DFT results

We ran LAK on r2SCAN geometries on an In atom (neighbours O at 2.08, 2.08, 2.11, 2.28, 2.37 and 2.60 Å; nearest metal Zn at 3.09 Å; 4.84 Å from the defect) at an O vacancy (charge +1; the missing O was bonded to 2 In and 1 Ga; nearest metals Ga at 1.8 Å, In at 2.0 Å, In at 2.9 Å, In at 3.3 Å and Zn at 3.3 Å) in amorphous indium gallium zinc oxide with an atomic ratio of In:Ga:Zn = 3:1:1 (remark: a learned potential made the glass; this form is never the stable one in HSE06) and found that its s contribution to the local spin moment in the PAW sphere is 0.004 electrons, its p-orbital spin population in the atom's PAW sphere is 0.001 electrons and its net spin of d character in the atom's projector augmented-wave sphere is 0.000 electrons.

We ran HISS on Pt at the Si position in beta-Si3N4 (No. 176) (net spin 1 μB at charge -3 and 0 μB at charge -4) (remark: an unsure charge correction; this method missed its lab check) and found that its (-4/-3) charge transition level above the VBM is 5.04 eV and its (-4/-3) charge transition level below the CBM is 1.59 eV.

We ran r2SCAN+rVV10 on HBr adsorbed on bare Pt(111) (coverage 0.94 per nm², reacted: split into Br (on Pt) and H (on Pt), 1 Br-H bond opened) and found that its Bader charge of the adsorbate, summed over its original atoms is -0.12 e and its work function shift upon adsorption is -0.33 eV.

When the transition state of the gas-phase oxygen transfer MoCp2 + N2O → MoOCp2 + N2 (triplet path) is calculated with ωB97X-D3(BJ), the modulus of the imaginary frequency ω‡ is 536 cm-1, the overall charge on the first reactant's atoms by Hirshfeld (stockholder) partitioning is 0.40 e and the net spin population on the first reactant fragment is 1.02.

We ran transition-state theory on optB88-vdW//r2SCAN+rVV10 on the reaction [C4H9O3P]H* + Ru(EtCp)2 → [C4H9O3P]Ru(EtCp)* + EtCpH (Ru(EtCp)2 = bis(ethylcyclopentadienyl)ruthenium) at a full inhibitor layer of butylphosphonic acid (bound by BuPO3H2 + OH* → PC4H10O3* + H2O; 1.4 per nm²), less one molecule per cell, on a-WO3 with 4.1 OH/nm² (W native oxide model) (1.46 nm² cell, gas at 10 Pa) (remark: not checked against measurements; one patch of a glass that a learned potential made; with estimated vibrations) and found that its decadic logarithm of the rate coefficient in s⁻¹ for reaction out of the adsorbed state at 250 °C is -8.9.

When the gas-phase dissociative ionization e⁻ + GaMe(OH2) → GaMe⁺ + H2O + 2 e⁻ is calculated with r2SCAN-D4//ωB97X-D3(BJ) (remark: not checked against measurements), the thermochemical reaction threshold ΔE(0 K) is 7.96 eV.

When an In atom (with a share of the trapped electrons; neighbours O at 2.10, 2.16, 2.28 and 2.45 Å; nearest metal Ga at 2.55 Å; 4.36 Å from the defect) at an O vacancy holding one H (charge -1; as H on metal; the missing O was bonded to 1 In, 1 Ga and 1 Zn; nearest metals In at 2.0 Å, Zn at 2.1 Å, Ga at 2.6 Å, Ga at 3.2 Å and Zn at 3.5 Å) in amorphous indium gallium zinc oxide with an atomic ratio of In:Ga:Zn = 1:2:1 is calculated with r2SCAN ΔSCF (remark: not checked against measurements; a learned potential made the glass; metals trap two of the electrons, and in HSE06 such forms are almost never as stable as charge +1; includes a lasting rearrangement of the glass; without the cell's charged background, about 0.2 eV higher per unit of positive charge), the In 3d core-level binding energy shift relative to the In average in the defect-free film is -0.38 eV.

When a Cl atom (in Cl3Hf; bonded to Hf) of the adsorbed product of the step O-H* + HfCl4 → O-HfCl3* + HCl on hydroxylated monoclinic HfO2(-111), with 2.3 terminal OH and 2.3 bridging OH per nm² (coverage 0.76 per nm²) is calculated with r2SCAN ΔSCF on r2SCAN+rVV10 geometries (remark: its lab check passed, but had no case like this; the product may have lower forms), the Cl 2p3/2 XPS binding energy referred to the vacuum level of the surface before adsorption and calibrated to a single measured peak is 203.79 eV.

When the gas-phase electron-impact dissociative ionization e + ZrCl4(CO) → ZrCl4⁺ + CO + 2e is calculated with PBE0-D3(BJ)//ωB97X-D3(BJ) (remark: not checked against measurements), the thermochemical reaction threshold ΔE(0 K) is 11.39 eV.

We ran DFT-PBEsol on randomly placed H atoms on N sites in Mo2N (I41/amd) (3.1 per 100 lattice sites, or 9% of the N sites) (remark: the perfect host distorts too; even the perfect host changes shape in PBEsol, so it may not keep this structure) and found that its closest H···H contact is 2.78 Å, its smallest separation between any hydrogen atom and its nearest nitrogen neighbour is 2.87 Å, its smallest separation between any hydrogen atom and its nearest molybdenum neighbour is 1.93 Å, its closest N···N contact is 2.76 Å, its smallest separation between any nitrogen atom and its nearest molybdenum neighbour is 2.06 Å and its closest Mo···Mo contact is 2.65 Å.

We ran r2SCAN-D4//ωB97X-D3(BJ) on dissociative ionization of gaseous SnOF2 into SnOF + F⁺ + 2 e⁻ by electron impact (remark: not checked against measurements) and found that its thermochemical reaction threshold ΔE(0 K) is 21.25 eV.

When polar o-ZrO2 with 12.5% of the cations replaced by Ce ((001) film at 0% biaxial strain, one quasi-random Zr28Ce4O64 cell, single domain, axis 1 the long one and 3 along the polarization as counted from fluorite) is calculated with r2SCAN+rVV10, the e33 (clamped-ion) is 0.65 C/m², the piezoelectric tensor component e33, internal-displacement contribution is -2.47 C/m² and the frozen-ion elastic constant C33 is 412 GPa.

When one N2 molecule in hydrogenated a-SiCN containing 21 atom % H (Si46N32C26H28 supercell) (at one cell's bottleneck, in a ring of 11 Si, 5 C and 6 N atoms, centred 1.77 Å from the nearest atom of the undisturbed glass, closest contact N to H 2.08 Å, at the transition state) is calculated with r2SCAN+rVV10 (remark: the glass is a bond-switching model; for the intact gas, which may also react with the glass; the top is approximate, as no saddle converged), the highest harmonic normal-mode frequency of the gas species with the glass network fixed is 2480 cm-1, the harmonic vibrational frequency of the guest's 2nd highest mode with the glass atoms frozen is 270 cm-1, the 3rd highest guest harmonic frequency in the frozen-host approximation is 180 cm-1, the harmonic wavenumber ν̃ of the 4th highest guest mode in a rigid glass matrix is 150 cm-1 and the harmonic wavenumber ν̃ of the 5th highest guest mode in a rigid glass matrix is 70 cm-1.

When the O atom (of those within 4 Å) whose 1s level changes most at an O vacancy (charge 0) in amorphous In2O3 is calculated with HSE06 on r2SCAN geometries (remark: such values missed their lab check; a learned potential made the glass; most sites may ionize in a larger cell; some sites aren't minima in HSE06; some sites include a lasting rearrangement of the glass), the ¹⁷O NMR quadrupolar coupling magnitude abs(C_Q), averaged over 12 sites is 3.94 MHz, the smallest absolute ¹⁷O quadrupole coupling constant C_Q among 12 sites is 1.47 MHz, the max abs(C_Q) of ¹⁷O over 12 sites is 6.13 MHz, the spread (1 s.d.) in the absolute value of the nuclear quadrupole coupling constant C_Q of ¹⁷O among 12 sites is 1.35 MHz, the size of the quadrupole coupling C_Q of ¹⁷O (mean over the 5 sites where it's bonded to 3 In) is 4.99 MHz and the size of the quadrupole coupling C_Q of ¹⁷O (mean over the 7 sites where it's bonded to 4 In) is 3.19 MHz.

We ran LAK on r2SCAN geometries on an In atom (bonded to 6 O; 2.82 Å from the defect) at interstitial H (charge -1; as a hydroxyl; nearest metals In at 2.6 Å, Ga at 2.6 Å, Ga at 2.8 Å, In at 2.8 Å and In at 3.1 Å) in amorphous indium gallium zinc oxide with an atomic ratio of In:Ga:Zn = 10:1:1 (remark: such values missed their lab check, which had only other elements; a learned potential made the glass; it may ionize in a larger cell; metals trap two of the electrons, and in HSE06 such forms are almost never as stable as charge +1; includes a lasting rearrangement of the glass) and found that its ¹¹⁵In C_Q is 186 MHz.

When the initial uptake of RuO4 with no inhibitor on bare Ru(0001) versus 4H-SiC(0001), with one OH on each top Si atom (precursor at 10 Pa) is calculated with transition-state theory on r2SCAN+rVV10 (no better than guessing on published processes) (remark: this method missed its lab check on sticking probabilities; first steps on ideal surfaces, not a film's selectivity; the limits are for a further step that takes 1 s or no time; this approach missed its lab check on selectivity; uptake on Ru(0001) may be too high; uptake on hydroxylated SiC is rough), the lower limit of the base-10 logarithm of the rate of uptake on Ru(0001) relative to that on hydroxylated SiC at 150 °C is 15.4, the lower limit of the base-10 logarithm of the rate of uptake on Ru(0001) relative to that on hydroxylated SiC at 250 °C is 13.1, the lower limit of the base-10 logarithm of the rate of uptake on Ru(0001) relative to that on hydroxylated SiC at 350 °C is 11.6, the upper limit of log10 of the uptake rate on Ru(0001) over that on hydroxylated SiC at 150 °C is 26.3, the upper limit of log10 of the uptake rate on Ru(0001) over that on hydroxylated SiC at 250 °C is 24.5 and the upper limit of log10 of the uptake rate on Ru(0001) over that on hydroxylated SiC at 350 °C is 23.2.

We ran ωB97M-V/SMD//B3LYP-D4 with 12 explicit outer waters on the binding of HF to [B(OH)3] in water to give [BF(OH)2(H2O)] (remark: not checked against measurements, and ωB97M-V/SMD's mean absolute error on binding constants is 1.8 log units) and found that its log_10 K (25 °C) is 1.5 and its ΔG° of reaction at 25 °C is -8.4 kJ mol⁻¹.

When Al substituting for Ru at the unstable stacking fault for [001] slip on the (110) plane of cubic Ru-Al compound RuAl (No. 221) is calculated with DFT-r2SCAN (remark: this method probably overstates the magnetism), the local magnetic moment on Al in the site adjacent to the fault plane is 0.00 μ_B and the magnetic moment of the aluminum atom at a site remote from the fault plane is 0.00 μ_B.

When Ti at the La position in A-La2O3 is calculated with DD-RSH-CAM (remark: less sure for a partly filled d or f shell; r2SCAN misplaces the host's 4f levels; the host's gap may be too wide; this method missed its lab check), the (0/+1) charge transition level above the VBM is 4.57 eV, the (0/+1) charge transition level below the CBM is 1.71 eV, the (-2/0) charge transition level above the VBM is 5.59 eV, the (-2/0) charge transition level below the CBM is 0.69 eV, the (-4/-2) charge transition level above the VBM is 5.88 eV and the (-4/-2) charge transition level below the CBM is 0.40 eV.

When a vacant C site in 4H-SiC (4H polytype, charge 0, on the C site with 4 Si at 1.89 Å, atom: Si with 3 C at 1.87 to 2.01 Å, 1.8 Å from the defect) is calculated with PBEsol ΔSCF on r2SCAN geometries (remark: such values missed their lab check; the frozen core may make Si's shifts 10 to 20% too large), the silicon 2p core-electron binding energy minus its value at the same site in the defect-free lattice is -0.30 eV and the Si 2p binding energy minus its site-averaged value in the defect-free lattice is -0.28 eV.

When Co impurity at the (21-31) twin boundary of hcp Ru (substituting for Ru 1.7 Å from the boundary plane, one solute atom per 0.93 nm²) is calculated with DFT-r2SCAN (remark: this method missed its lab check), the energy of the segregated solute minus that of the solute on a substitutional site in bulk Ru is -0.38 eV.

When the etch step (*O)3SiF + SF4(g) → (*O)2SiF2 + *OSF3 (SF4 breaking the Si-O back bond) on amorphous SiO2 with 4.1 OH per nm² (at the Si that starts bonded to F at 1.58, O at 1.60, O at 1.61 and O at 1.63 Å, whose 1.60 Å bond breaks, 1.45 nm² cell) is calculated with HSE06-D3(BJ)//r2SCAN+rVV10 (remark: r2SCAN+rVV10 missed its lab check on barriers; one patch of a glass that a learned potential made; one site of one small amorphous model; the reference surface relaxed to a lower form; the surface is metastable, as it has a lower form), the E(TS) − E(adsorbed reactants) is 1.07 eV, the ΔE‡ measured from the separated reactants is 0.55 eV, the energy barrier for the reverse reaction is 0.21 eV and the overall energy barrier (largest rise from any state to a later one) is 1.07 eV.

When the gas-phase reaction MoO2I2 + NH3 → MoO2I(NH2) + HI is calculated with PBE0-D3(BJ) (remark: not checked against measurements), the ΔH_298K for the reaction is 48.6 kJ mol⁻¹ and the reaction entropy at 298 K and 1 bar is 3 J/(mol K).

When isolated Ta atom on a suspended pristine 1T-HfS2 monolayer is calculated with r2SCAN+rVV10 (remark: not checked against measurements; may not be converged), the cross-layer diffusion barrier starting at the landing site is 2.78 eV.

We ran optB88-vdW//rev-vdW-DF2 on the reaction Si2H6* + Cl* → SiH3SiH2* + HCl* on Mo/Si-terminated tetragonal MoSi2(110) (remark: the same calculation in rev-vdW-DF2 missed its lab check; an adsorbate has partly split) and found that its activation barrier with respect to the separately adsorbed reactants is 1.16 eV.

We ran DFT (LDA) on ZB AlN containing 8.33% boron (cation basis) (stress-free, one quasi-random Al44B4N48 cell) (remark: not checked against measurements) and found that its energy relative to the wurtzite phase is 42.0 meV per formula unit.

When Bi substituting for Hf at the 180° domain wall on (010) in ferroelectric orthorhombic (Pca2_1) Hf0.5Zr0.5O2 (with the tetragonal pattern reversed and the polar layers in register, which is locally Pbca, cations ordered in planes that alternate along c, charge -1, defect at (0, 0, 0) of the non-polar parent's cell, one defect per 53 Å² of wall, wall moving with oxygen crossing the cation plane) is calculated with r2SCAN on r2SCAN+rVV10 geometries (remark: not checked against measurements), the domain-wall propagation barrier in the absence of the defect, at equal wall area is 0.774 eV.

We ran rev-vdW-DF2//r2SCAN+rVV10 on pyridine adsorbed on bare Si(100), with buckled dimers (p(2×2)) (coverage 0.85 per nm², intact) (remark: the same calculation in r2SCAN+rVV10 missed its lab check) and found that its binding energy to the surface (negative if bound) is -1.82 eV.

When Cl at the Σ7 symmetric tilt GB with (321) boundary plane and [-111] rotation axis in fcc Cu (one solute atom per 0.96 nm²) is calculated with DFT-PBEsol (remark: only its sign in r2SCAN was checked against measurements), the effect of solute on work of separation, per solute atom, Rice-Wang (positive = cohesion-enhancing, negative = embrittling), ground-state solute site on either fracture surface is -2.88 eV.

When the wet-etch step in which aqueous F⁻ together with NH4⁺ breaks the Si-O bond of Si(OH)F2-OSiH3 (cluster model for SiO2) (3 further explicit waters, etchant at 1 mol/L, its parts already together, associative path) is calculated with r2SCAN-D4/SMD//B3LYP-D4 (remark: this method missed its lab check; the vibrations don't confirm a saddle), the relative Gibbs energy of TS4 (Si-O bond breaking, 25 °C, separated reactants set to zero) is 28.9 kJ mol⁻¹.

When a Si dangling bond (backed by two Ge and one Si) with B in place of the Si near the interface of HfO2/SiO2 on Si0.75Ge0.25(001) strained to Si (0.6 Å into the Si0.75Ge0.25 from interface 4, the lower (001) face of Si0.75Ge0.25 against SiO2) is calculated with TASK (remark: one site in one model; the same calculation in HSE06 missed its lab check), the energy of the 0/-1 transition level relative to the valence-band edge of Si0.75Ge0.25 is 0.51 eV.

When the amorphous oxide of In and Zn in the atomic ratio 1:2 (defect-free, quenched sample 1) is calculated with r2SCAN ΔSCF (remark: such values missed their lab check; a learned potential made the glass), the mean O 1s − In 3d core-level binding energy difference minus that of crystalline In2O3 is -0.07 eV and the mean O 1s − Zn 2p core-level binding energy difference minus that of crystalline ZnO is -0.59 eV.